| compound | space group | case | theory | remark | result |
|---|---|---|---|---|---|
| gaseous V(OiPr)3 | - | name: triisopropoxovanadium | G0W0@ωB97X-D3(BJ)//ωB97X-D3(BJ) | not checked against measurements | binding energy of occupied level 13 (counted from the highest, with levels of like energy grouped) 13.8 eV; binding energy of occupied level 14 (counted from the highest, with levels of like energy grouped) 14.7 eV; binding energy of occupied level 15 (counted from the highest, with levels of like energy grouped) 15.2 eV; binding energy of occupied level 16 (counted from the highest, with levels of like energy grouped) 15.6 eV; binding energy of occupied level 17 (counted from the highest, with levels of like energy grouped) 16.0 eV; binding energy of occupied level 18 (counted from the highest, with levels of like energy grouped) 16.4 eV |
| cubic yttrium oxide | Ia-3, no. 206 | (Hf_Y + Hf_Y) complex, charge -1, spin 1/2, on the Y site with 6 O at a mean 2.28 Å and the Y site with 6 O at a mean 2.28 Å, about C1 symmetry, nucleus: Y with 6 O at 2.28 to 2.36 Å, 3.84 Å from the atom with the most spin | DD-PBE0 on HSE06 geometries | hardly checked against measurements for such a metal; the orbital term is left out, and may be large; the isotropic part lacks core polarization | isotropic ⁸⁹Y hyperfine coupling a -28.3 MHz; axial ⁸⁹Y hyperfine coupling b (A∥ = a + 2b) -1.69 MHz |
| orthorhombic IrSi (iridium monosilicide) | Pnma, no. 62 | Mg diffusing interstitially, c > a > b | DFT (r2SCAN) | - | Bader charge of Mg (in the lowest state) 1.64 e; magnetic moment of Mg (in the lowest state) 0 μB; relaxation volume (in the lowest state) 23.1 Å³; shortest Mg-Ir distance (in the lowest state) 2.60 Å; shortest Mg-Si distance (in the lowest state) 2.61 Å |
| V_Ge center in the near-interface region of SiO2-on-Si0.5Ge0.5(001) with Si0.5Ge0.5 strained in plane to Si | - | 2.0 Å into Si0.5Ge0.5 from interface no. 2, site having 1 Ge and 3 Si atoms as bonding partners | hybrid DFT (HSE06) | one site in one model; one charge is only metastable; the defect moves or rebonds away from this site; includes a wider rearrangement of the stack; not converged with the cell's size; this method missed its lab check; includes rebonding | vertical level above valence band of Si0.5Ge0.5 (charge -1 to 0) -0.16 eV; relaxation energy after the vertical transition (charge -1 to 0) 1.20 eV; mass-weighted displacement ΔQ between the charge states (0/-1) 5.9 amu^½ Å |
| AlN (aluminum nitride) | P63mc, no. 186 | periodically ordered alloy containing 1 Y_Al per 4 Al lattice sites, wurtzite-type, uncharged Al3YN4 cell with P3m1 symmetry, Y ordered into full (0001) monolayers, shear plane (10-10), shear direction [-12-10], stress-free in all other components | DFT-PBEsol | the cell distorts with no load, and only one orientation of that was followed; a plane has slipped, so the cell is no longer wurtzite | true shear stress (at 1.4% shear strain) 1.45 GPa; true shear stress (at 3.5% shear strain) 3.59 GPa; true shear stress (at 7% shear strain) 6.88 GPa; true shear stress (at 10.5% shear strain) 9.64 GPa; true shear stress (at 14% shear strain) 11.7 GPa; true shear stress (at 17.5% shear strain) 12.8 GPa |
| gas-phase reaction WCl5 + SiH3OH → W(OSiH3)Cl4 + HCl | - | second reactant: a molecular model of a lone silanol, in its smallest model; surface modeled: silica | PW6B95-D3(BJ)//ωB97X-D3(BJ) | not checked against measurements; strong spin-orbit coupling is left out | reaction enthalpy at 298 K -38.8 kJ/mol |
| amorphous In-Ga-Zn oxide (In:Ga:Zn = 5:1:3) | - | H atom (of a hydroxyl; nearest O at 0.980 and 2.00 Å; its O has Zn at 1.98 Å (which has 4 O), In at 2.23 Å (6 O)) at interstitial H (charge -1; as a hydroxyl; nearest metals Zn at 2.4 Å, Zn at 2.5 Å, In at 2.7 Å, In at 3.0 Å and Zn at 3.1 Å) | HSE06 on r2SCAN geometries | such values missed their lab check, which had only other elements; a learned potential made the glass; it may ionize in a larger cell; metals trap two of the electrons, and in HSE06 such forms are almost never as stable as charge +1 | quadrupole coupling C_Q of ²H 0.252 MHz; field-gradient asymmetry η 0.03 |
| (0001)-cut slab of B4 (wurtzite, P63mc) GaN with 7 cationic layers and vacuum on both sides | - | 2×2 cell, 3 pairs of OH⁻ (+ face) and H⁺ (− face), 1 Ga → In per 35 Å² cell, dopants in the outermost cation plane at the − face | PBEsol on r2SCAN+rVV10 geometries | the same calculation in r2SCAN+rVV10 missed its lab check | segregation energy from the film's middle (negative if favorable) 0.012 eV per In |
| clean (110) surface of In0.5Ga0.5As | - | Cl atom (bonded to As and In of the surface) of reacted ClF3 (split into Cl (on As and In), F (on Ga), F (on In) and F (on Ga and In)), surface coverage 0.69 nm⁻² | r2SCAN+rVV10 | the alloy is an ordered stand-in; other products may be lower | bond length Cl-As (to the surface) 2.35 Å; bond length Cl-In (to the surface) 2.71 Å; height above the adsorbate-free surface's top heavy atom 0.7 Å |
| hydroxylated In2O3 (bixbyite) (111), 3.4 bridging OH/nm^2 | - | reaction OH* + tBuOH → OtBu* + H2O (surface group's replacement), 1.78 nm² simulation cell | r2SCAN+rVV10 | - | zero-point correction to the activation barrier (from the adsorbed state) -0.09 eV; zero-point correction to the transition-state energy (relative to the separated reactants) -0.07 eV; zero-point correction to the adsorption energy before reaction 0.02 eV |
| regular O site near the amorphous SiO2/β-Ga2O3(-201) interface | - | 1.4 Å into the amorphous SiO2 from interface 1, total charge +1, reaction: among the atoms of O-H, a step that breaks Ga-O and O-H and forms O-H | hybrid DFT (HSE06) | one path at one site in one model; a more direct path may be much lower; the products have a lower arrangement; not checked against measurements | reverse barrier 0.14 eV |
| the reactant complex of the gas-phase protolysis Al(CH3CH(CH3)O)(CH3)2 + HBr → Al(CH3)2Br + CH3CH(CH3)OH | - | singlet | ωB97X-D3(BJ) | - | entropy at 298 K and 1 bar relative to the separated reactants -144.8 J/(mol K); total Hirshfeld charge on the first reactant's atoms 0.12 e |
| single F atom inserted into amorphous Ru37Ta37N26 | - | single-cell result, rate-determining transition state of the easiest path percolating through the periodic cell, local environment Ta 2.07, Ta 2.12, Ru 2.17 Å, without zero-point energy | RPBE on rescaled r2SCAN geometries | not checked against measurements; a most stable site has a host atom moved to another place, and a lower one may have been missed; for H in metallic glasses such barriers are mostly above the measured ones; a learned potential made the glass | activation energy of diffusion 2.67 eV |
| Si2N2O | Cmc21 | Ge on Si's site, charge -2, atom: N with 2 Si at 1.68 Å and 1 Ge at 2.04 Å, 1.8 Å from the defect | PBEsol ΔSCF on r2SCAN geometries | such values missed their lab check; metastable, as the same atoms form a lower defect | core-level N 1s binding-energy shift (relative to the perfect crystal) -2.49 eV |
| fluorinated m-HfO2(-111) at a coverage of 18.3 F atoms nm⁻² | - | surface Hf atom (bonded to 4 F and 4 O; 2.2 Å below the adsorbate-free surface's top heavy atom) beside intact adsorbed BuSH, surface coverage 0.76 nm⁻² | r2SCAN ΔSCF on r2SCAN+rVV10 geometries | its lab check passed, but had no case like this; the surface is metastable, as it has a lower form; a bond of the surface opens; less sure for a transition metal in a compound | core-level Hf 4f7/2 binding-energy shift (relative to the substrate's own line) 0.96 eV; initial-state part of the Hf 4f7/2 shift (relative to the substrate's own line) 0.65 eV; final-state (screening) part of the Hf 4f7/2 shift (relative to the substrate's own line) 0.31 eV |
| amorphous Ga-Zn mixed oxide with a molar Ga-to-Zn ratio of 5:1 | - | O atom (neighbours Ga at 1.87 Å (which has 5 O), Zn at 1.93 Å (4 O), Zn at 2.10 Å (4 O); 2.51 Å from the defect) at an O vacancy holding two H (charge +1; as two H on metals; the missing O was bonded to 2 Ga and 1 Zn; nearest metals Ga at 1.8 Å, Ga at 2.2 Å, Zn at 2.3 Å, Ga at 2.9 Å and Ga at 3.2 Å) | DFT (r2SCAN) | a learned potential made the glass; the structure isn't a minimum in HSE06; this form is never the stable one in HSE06 | isotropic ¹⁷O hyperfine coupling -13.9 MHz; principal ¹⁷O hyperfine value (smallest in size) -1.9 MHz; principal ¹⁷O hyperfine value (middle in size) -2.1 MHz; principal ¹⁷O hyperfine value (largest in size) -37.7 MHz |
| SiO2/4H-SiC(11-20) interface | - | O atom (bonded to 2 Si at 1.62 to 1.63 Å with an angle of 139°; 3.2 Å from the defect's centre; 3.5 Å into the amorphous SiO2 from the other interface) at interstitial C (charge -1; spin moment 1 μB; 4.5 Å into the amorphous SiO2 from the interface) in a stack | PBEsol ΔSCF on HSE06 geometries | atoms' shifts narrowly missed their lab check; one small model of the interface; the mean of any spin-split line | core-level O 1s binding-energy shift (relative to the mean line inside the amorphous SiO2 without the defect) -0.23 eV |
| single interstitial Ni atom in a-Si4O5N2 | - | +1 charge state, average over supercells | DFT (r2SCAN) | a learned potential made the glass | Bader charge of Ni (at the start of migration) 0.68 e; net spin moment (at the start of migration) 1 μB; distance from Ni to its nearest atom (at the start of migration) 1.96 Å; strain energy of the glass (at the start of migration) 0.76 eV |
| α-Al2O3 | R-3c | C on O's site next to Si on Al's site, charge 0, spin 1/2, about C1 symmetry, nucleus: O with 4 Al at 1.86 to 1.97 Å, 2.73 Å from the atom with the most spin | r2SCAN on HSE06 geometries | - | quadrupole coupling eQVzz/h of ¹⁷O 2.25 MHz; net spin on the atom (in its Voronoi cell) 0.041 electrons |
| wurtzite Zn0.67Mg0.33O with Al on 8.33% of the cation sites and compensating vacancies on 4.17% of the cation sites | - | stress-free, one quasi-random Zn26Mg16Al4O48 cell | HSE06 on r2SCAN+rVV10 geometries | this method missed its lab check | calculated band gap (counting any defect levels) 2.9 eV |
| zinc blende ZnO co-doped with 25% Li and 25% B on the cation sites | - | zero external stress, random alloy modelled by one Zn24Li12B12O48 SQS | r2SCAN+rVV10 | not checked against measurements | energy relative to the wurtzite phase 9.6 meV per formula unit |
| cubic Rh (rhodium) | Fm-3m, no. 225 | Be_Rh defect | DFT (r2SCAN) | - | Bader charge of Be 1.50 e; magnetic moment of Be 0 μB; shortest Be-Rh distance 2.64 Å |
| amorphous In-Ga-Zn-O (In:Ga:Zn = 1:2:1) | - | In atom (bonded to 6 O at 2.12 to 2.28 Å), sample 7, generated by quenching, no defect introduced | HSE06 on r2SCAN geometries | such values missed their lab check, which had only other elements; a learned potential made the glass | quadrupole coupling C_Q of ¹¹⁵In 146 MHz |
| single tin adatom at the B-type step edge, with its triangular microfacet, on zinc (0001) | - | - | RPBE | the same calculation in r2SCAN+rVV10 missed its lab check on metal adatoms | adsorption energy at the step's foot, from the free atom (negative if bound) -2.680 eV |